Computed values

Compound; Case; Theory; Remark; Shortest bond length Ti-Si [Å]; Longest bond length Ti-Si [Å]; Bond length Ti-N (to the adsorbate) [Å]
clean C54-TiSi2(001); "surface Ti atom (bonded to 6 Si, and to N of the adsorbate; 0.1 Å below the adsorbate-free surface's top heavy atom) beside intact adsorbed N2, coverage = 0.64/nm2"; r2SCAN+rVV10; "the thin slab distorts; the surface is metastable, as it has a lower form; a bond of the surface opens"; 2.50; 2.97; 2.04